* layered hexagonal phase of AlN containing magnesium at 8.33% and zirconium at 8.33% of the cation sites, constrained to stay flat, film constrained in plane to the (0001) net of the wurtzite phase, equibiaxial strain +1%, alloy modeled by one Al40Mg4Zr4N48 SQS: GGA-PBEsol (remark: not checked against measurements) lattice parameter a 3.214 Å, c lattice parameter 4.428 Å
* Pca2₁ HfO2 with Y on 9.38% and V on 9.38% of the cation sites, relaxed lattice parameters and positions (zero stress), one Hf26Y3V3O64 SQS, no configurational averaging: HSE (remark: not checked against measurements; the polar phase is strongly distorted) lattice parameter a 5.359 Å, cell length b 5.032 Å, c lattice parameter 5.087 Å
* B1 CaO with 4 substitutional Be on the Ca sublattice per 16-formula-unit supercell, SG P1, 1 SQS cell, unstressed, pc axes a ≤ b ≤ c: DFT-LDA (remark: not checked against measurements) lattice parameter a 4.610 Å, unit-cell dimension b 4.652 Å, unit cell parameter c 4.677 Å, V/Z 24.99 Å³, largest departure of a unit-cell angle from 90° 4.2 deg
* perovskite SrHfO3 with 1 Zn for Hf and 2 Ta for Hf in 8 formula units, lowest arrangement found, stress-free, space group P-1, pseudocubic axes a ≤ b ≤ c: r2SCAN+rVV10 (remark: not checked against measurements) lattice parameter a 4.035 Å, unit-cell dimension b 4.049 Å, unit cell parameter c 4.055 Å, V/Z 66.25 Å³, mean bridging-anion bond angle between neighbouring octahedra 159.4 deg, largest departure of a unit-cell angle from 90° 0.1 deg
* layered hexagonal (held flat) AlN with Mg on 16.7% of the cation sites and Si on 16.7% of the cation sites, clamped to the wurtzite phase's (0001) plane at 0% biaxial strain, one quasi-random Al32Mg8Si8N48 cell: GGA-PBEsol (remark: not checked against measurements) lattice parameter a 3.126 Å, c lattice parameter 4.432 Å
* B1 MgO with 4 substitutional Zn on the Mg sublattice per 16-formula-unit supercell, one quasi-random cell, stress-free, space group Fmm2, pseudocubic axes a ≤ b ≤ c: r2SCAN+rVV10 (remark: not checked against measurements) lattice parameter a 4.205 Å, unit-cell dimension b 4.206 Å, unit cell parameter c 4.206 Å, V/Z 18.60 Å³
* Sr+Hf co-substituted GaN in the zinc blende structure (cation site fractions: Sr 12.5%, Hf 12.5%), relaxed lattice parameters and positions (zero stress), one Ga36Sr6Hf6N48 SQS, no configurational averaging: GGA-PBEsol (remark: not checked against measurements) lattice parameter a 4.673 Å
* rock salt AlN with P on 8.33% of the anion sites, variable-cell relaxation to zero stress, Al48P4N44 supercell: DFT-LDA (remark: not checked against measurements) lattice parameter a 4.121 Å
* ScAl (Pm-3m): r²SCAN lattice parameter a 3.371 Å
* perovskite CaTiO3 with 2 Ca replaced by Sr and 2 Ti by Hf in a supercell of 8 formula units, Cc (No. 9), one stress-free SQS cell, pseudocubic setting with a ≤ b ≤ c: GGA-PBEsol (remark: not checked against measurements) lattice parameter a 3.859 Å, unit-cell dimension b 3.859 Å, unit cell parameter c 3.938 Å, V/Z 58.62 Å³
* Zn0.67Mg0.33O:Li (layered hexagonal, planarity enforced, Li = 4.17% of cations, compensating V_O = 2.08% of O sites), relaxed lattice parameters and positions (zero stress), one Zn30Mg16Li2O47 SQS, no configurational averaging: r²SCAN (remark: not checked against measurements) lattice parameter a 3.455 Å, c lattice parameter 4.324 Å
* Ti5Si3 (P63/mcm), isostructural with Mn5Si3: GGA-PBEsol lattice parameter a 7.407 Å, unit-cell parameter c 5.069 Å [measured: a = 7.444 Å (hexagonal)]
* Ta4N5 (I4/m): r²SCAN lattice parameter a 6.871 Å, unit-cell parameter c 4.273 Å [measured: a = 6.84, c = 4.241 Å (tetragonal)]
* perovskite BaTiO3 with Ba partly replaced by 1 Bi and 1 K in 8 formula units, most stable configuration found, fully relaxed, P4mm symmetry, pseudocubic a ≤ b ≤ c: DFT-LDA (remark: not checked against measurements; functionals give different space groups) lattice parameter a 3.907 Å, unit-cell dimension b 3.907 Å, unit cell parameter c 4.004 Å, V/Z 61.12 Å³, mean bridging-anion bond angle between neighbouring octahedra 171.5 deg
* Pca2₁ Hf0.5Zr0.5O2 with Sr on 3.12% and W on 3.12% of the cation sites, relaxed lattice parameters and positions (zero stress), one Hf15Zr15SrWO64 SQS, no configurational averaging: r²SCAN (remark: not checked against measurements) lattice parameter a 5.284 Å, cell length b 5.066 Å, c lattice parameter 5.096 Å
* layered hexagonal phase of Al0.75Sc0.25N containing magnesium at 8.33% and titanium at 8.33% of the cation sites, constrained to stay flat, relaxed lattice parameters and positions (zero stress), one Al28Sc12Ti4Mg4N48 SQS, no configurational averaging: DFT-LDA (remark: not checked against measurements) lattice parameter a 3.408 Å, c lattice parameter 4.229 Å